When the reaction RuO4 → RuO3* + O* at a full inhibitor layer of ethanol (bound by EtOH → C2H5O* + ½ H2; 5.7 per nm²), less one molecule per cell, on Ru(0001) (clean surface) (surface cell area 1.57 nm²) is calculated with r2SCAN+rVV10 (remark: not checked against measurements; an unconfirmed saddle; other bonds change too; the inhibitors move aside, over an unknown barrier), the transition-state energy relative to the separated reactants is -5.09 eV and the shift of the transition-state energy by the inhibitor, inhibited less uninhibited surface, each at its best site is 0.17 eV.

When the reaction O-H* + Hf(NMe2)4 → O-Hf(NMe2)3* + HNMe2 (Hf(NMe2)4 = tetrakis(dimethylamido)hafnium) at a full inhibitor layer of bis(dimethylamino)dimethylsilane (bound by SiMe2(NMe2)2 + H* → SiC4H12N* + C2H7N; 2.1 per nm²), less one molecule per cell, on amorphous SiO2 surface bearing 4.1 OH groups per nm² (surface cell area 1.45 nm²) is calculated with r2SCAN+rVV10 (remark: not checked against measurements; from a constrained structure, not a true saddle; one patch of a glass that a learned potential made; the reference layer relaxed to a lower form; the slab has a lower form), the transition-state energy relative to the separated reactants is -0.63 eV and the activation barrier from the adsorbed state is 0.14 eV.

We ran rev-vdW-DF2//r2SCAN+rVV10 on the reaction AcOH → OAc* + H* (by O-H scission; AcOH = acetic acid) on bare W(110) (1.13 nm² cell) (remark: r2SCAN+rVV10 missed its lab check on barriers) and found that its transition-state energy relative to the separated reactants is -0.96 eV.

When the reaction [C4H10O3P]* + Mo(PhEt)2 → [C4H10O3P]Mo(PhEt)* + PhEt (Mo(PhEt)2 = bis(ethylbenzene)molybdenum) at a full inhibitor layer of butylphosphonic acid (bound by BuPO3H2 + OH* → PC4H10O3* + H2O; 5.4 per nm²) on amorphous Al2O3 with 7.2 OH per nm² (1.11 nm² cell) is calculated with optB88-vdW//r2SCAN+rVV10 (remark: not checked against measurements; from a constrained structure, not a true saddle; one patch of a glass that a learned potential made; the constraint may raise the top; the reference layer relaxed to a lower form; the slab has a lower form), the transition-state energy relative to the separated reactants is 2.87 eV.

When the reaction [C5H7O2]* + Ti(NMe2)4 → NMe2* + [C5H7O2]Ti(NMe2)3 (Ti(NMe2)4 = tetrakis(dimethylamido)titanium) at a full inhibitor layer of acetylacetone (enol) (bound by Hacac + NH2* → C5H7O2* + NH3; 3.4 per nm²) on a-Si3N4 slab terminated by NH2 (4.3 nm⁻²) and NH (4.3 nm⁻²) (surface cell area 1.16 nm²) is calculated with optB88-vdW//r2SCAN+rVV10 (remark: not checked against measurements; from a constrained structure, not a true saddle; its edge-sharing tetrahedra may be unusually reactive; one patch of a glass that a learned potential made; the slab has a lower form), the transition-state energy relative to the separated reactants is 4.46 eV and the activation barrier from the adsorbed state is 5.44 eV.

When the reaction O-H* + Hf(NMe2)4 → O-Hf(NMe2)3* + HNMe2 (Hf(NMe2)4 = tetrakis(dimethylamido)hafnium) at a full inhibitor layer of pivalic acid (bound by tBuCOOH + OH* → C5H9O2* + H2O; 3.3 per nm²), less one molecule per cell, on amorphous HfO2 surface bearing 6.7 OH groups per nm² (surface cell area 1.19 nm²) is calculated with ωB97M-V//r2SCAN+rVV10 (remark: not checked against measurements; one patch of a glass that a learned potential made), the transition-state energy relative to the separated reactants is -0.34 eV, the activation barrier from the adsorbed state is 0.84 eV, the shift of the transition-state energy by the inhibitor, inhibited less uninhibited surface, each at its best site is 1.79 eV, the E(adsorbed products) − E(separated reactants) is -0.98 eV and the ΔE_rxn (separated reactants → separated products) is -1.10 eV.